Computed values

Cl2 Cs2 F4 Rh1 (space group I4/mmm)
functional: HSE
remark: doubtful
theoretical largest Eg near the Fermi energy: 2.015 eV

Al1 In3 P3 Sb1 (space group Pm), neutral native Sb interstitial (Sb_i), 32-atom supercell
functional: HISS
theoretical largest Eg near the Fermi energy: 0.362 eV
theoretical energy gap between occupied and unoccupied states: 0.362 eV
net magnetic moment of the simulation cell (spin only): 1 μB
maximum atom-resolved spin moment: 0.250 μB

ScZn2Ge (space group P4/mmm), neutral H interstitial, 32-atom cell
functional: r²SCAN
electronic density of states near the Fermi level (within about 0.4 eV): 0.278 states/eV per atom

Ba-Ni-Ga compound BaNi3Ga2 (space group P-1), (001) face, 13.9 Å slab
functional: HSEsol
theoretical energy band gap: 0.00 eV

Al5 Ga2 P4 Sb3 (space group R3m)
functional: GGA-PBEsol
bulk modulus K: 67 GPa

Bi1 N1 Sr3 (space group P6_3/mmc), P atom occupying a N lattice site (P_N), 1-in-6 replacement
functional: r²SCAN
substitutional energy: 0.60 eV

Sr3YPd8 (space group Cm), neutral Pd vacancy (site 3 of 4), 36-atom cell, from the pure elements
functional: r²SCAN
defect formation enthalpy ΔHf: 1.98 eV

ScPdIn2 (space group C2/m), (110) surface, 9.0 Å film
functional: GGA-PBEsol
electronic density of states near the Fermi level (within about 0.2 eV): 0.628 states/eV per atom

BeHgZn3Te5 (space group Imm2), (100) surface, 6.4 Å film
functional: HSE
theoretical Eg^dir: 1.983 eV

Ti2InN (titanium indium nitride) (space group R3m), neutral In vacancy (V_In), 28-atom supercell, referenced to the pure elements
functional: r2SCAN+SOC
defect formation enthalpy ΔHf: 1.84 eV

Br3 Ca2 Cd1 Sb1 (space group P4/mmm)
functional: mBEEF
V/N: 32.6 Å³/atom

Hf2Ti2Se5Te3 (space group Pm), sheet, 3 layers
functional: r²SCAN
work function: 5.11 eV

CaB12Sn (space group Fm-3m), Al substituting for B, 1 in 48
functional: HSE12
remark: doubtful: the cell isn't fully relaxed
theoretical largest Eg near the Fermi energy: 0.688 eV
theoretical energy gap between occupied and unoccupied states: 0.688 eV

SrZnSb2 (strontium zinc antimonide) (space group P4/nmm), neutral Sb vacancy (V_Sb) (8-fold site), 32-atom supercell
functional: OFR2
electronic density of states near the Fermi level (within about 0.4 eV): 0.257 states/eV per atom

ZrTiSe4 (zirconium titanium selenide) (space group P2/m), vanadium atom occupying a Zr lattice site, 1-in-4 replacement
functional: r2SCAN+D3(BJ)
cell parameter a: 6.059 Å
cell length b: 3.622 Å
lattice parameter c: 6.288 Å
average distance from the impurity site to the 6 nearest atoms: 2.553 Å
per-atom volume change ΔV/V0: -2.872 %

rock-salt ScP (space group Fm-3m)
functional: PET-OMat-S (machine-learned potential)
bulk modulus K: 91 GPa